AlRh<sub>2</sub>Mg (Fm-3m, No. 225) / HSE06 / calculated band gap 0.00 eV
In<sub>5</sub>Y<sub>4</sub>Ba (P4/mmm, No. 123) / HSE06 / calculated band gap 0.00 eV
AlGa<sub>4</sub>InN<sub>6</sub> (P3, No. 143) / r2SCANh / calculated band gap 2.90 eV
Ir<sub>4</sub>Ru<sub>5</sub> (I4/mmm, No. 139) / r2SCAN+SOC / calculated band gap 0.00 eV
Ru5Rh (C2/m), (100) surface, 14.1 Å film / HSE06 / calculated band gap 0.00 eV
Hf<sub>3</sub>S<sub>5</sub>Te (P31m, No. 157) / HSE12 / calculated band gap 1.72 eV
Al<sub>2</sub>Cu<sub>3</sub>Pt<sub>2</sub> (R3m, No. 160), (11-20)-oriented surface, 5.5-Å-thick slab / HSE06 / calculated band gap 0.00 eV
PtSrBaO<sub>3</sub> (C2/m, No. 12) / SCAN+rVV10 / calculated band gap 0.91 eV
ZrF4 (P21/c), (001) surface, 3.8 Å film / sX-LDA / calculated band gap 7.14 eV
ordered Cd<sub>0.4</sub>Zn<sub>0.6</sub>Te<sub>0.2</sub>S<sub>0.2</sub>Se<sub>0.6</sub> (Pm, No. 6) / HSE06 / calculated band gap 1.47 eV
ScZr2In3 (Cmmm) / r2SCAN / calculated band gap 0.00 eV
Ag<sub>3</sub>SiTe<sub>4</sub> (I-42m, No. 121) / HSE06 / calculated band gap 0.00 eV
SnNa<sub>4</sub>Se<sub>4</sub> (P-42<sub>1</sub>c, No. 114), (001)-oriented surface, 7.3-Å-thick slab / TM / calculated band gap 1.89 eV; vs experiment: bulk SnNa4Se4 (tetragonal): band gap = 2.17 eV (single crystal)
CrWB<sub>2</sub> (I4<sub>1</sub>md, No. 109), (110)-oriented surface, 5.3-Å-thick slab / HSE06 / calculated band gap 0.00 eV
ZnAg<sub>2</sub>Ca<sub>3</sub> (P4/mmm, No. 123), (101)-oriented surface, 10.3-Å-thick slab / HSE06 / calculated band gap 0.00 eV
ordered Cd<sub>0.5</sub>Zn<sub>0.5</sub>O (Pna2<sub>1</sub>, No. 33), (100)-oriented surface, 14.7-Å-thick slab / optPBE-vdW / calculated band gap 0.40 eV
Ni<sub>3</sub>MnBa<sub>4</sub>As<sub>4</sub>N<sub>2</sub> (P1, No. 1) / PBEsol+DMFT / calculated band gap 0.00 eV
Y2LuSc3Pd6 (Immm) / HSE06 / calculated band gap 0.00 eV
In6PAs5 (Cm) / HSE06 / calculated band gap 0.53 eV
ordered Ta<sub>0.5</sub>Nb<sub>0.5</sub>W<sub>0.5</sub>Mo<sub>0.5</sub> (F-43m, No. 216), (110)-oriented surface, 4.5-Å-thick slab / PBEsol / calculated band gap 0.00 eV
TiSe2, (001) film, about 8 Å thick, with Te for the outermost Se / WC / calculated band gap 0.00 eV
Sn<sub>2</sub>Ag<sub>2</sub>Ba<sub>3</sub> (C2/m, No. 12), (010)-oriented surface, 12.4-Å-thick slab / AM05 / calculated band gap 0.00 eV
InSrP (P4/nmm, No. 129) / HSE12 / calculated band gap 0.00 eV
inverse Heusler AlFeMn<sub>2</sub> (F-43m, No. 216) / HISS / calculated band gap 0.00 eV
SnKBr<sub>3</sub> (Cmcm, No. 63), (100)-oriented surface, 8.6-Å-thick slab / HSE06 / calculated band gap 2.89 eV
IrLa<sub>2</sub> (P-3m1, No. 164), (10-10)-oriented surface, 10.9-Å-thick slab / HSE06 / calculated band gap 0.00 eV
Sn<sub>2</sub>SrAs<sub>2</sub> (R-3m, No. 166), (11-20)-oriented surface, 6.3-Å-thick slab / r2SCAN / calculated band gap 0.84 eV
Zr<sub>3</sub>As<sub>2</sub> (Pnma, No. 62), (100)-oriented surface, 10.5-Å-thick slab / WC / calculated band gap 0.00 eV
HfWTi2O8, (100) film, about 10 Å thick ({100} on the underlying tetragonal axes), with Se for the outermost O / PBEsol / calculated band gap 0.00 eV
Pd<sub>2</sub>Te (I4/mmm, No. 139) / HSE06 / calculated band gap 0.00 eV
Pd<sub>3</sub>Mo (R-3m, No. 166), (11-20)-oriented surface, 6.9-Å-thick slab / HSE06 / calculated band gap 0.00 eV
Ga<sub>5</sub>Sc<sub>4</sub>Ca (P4/mmm, No. 123) / r2SCAN+D3(BJ) / calculated band gap 0.00 eV